{"compound": "A15 V3As", "space_group": "Pm-3n, no. 223", "method": "DFT (r2SCAN)", "formation energy per atom [eV/atom]": -0.53}
{"compound": "V3RbO8", "space_group": "P2_1/m, no. 11", "method": "r2SCAN+rVV10", "bulk modulus [GPa]": 39}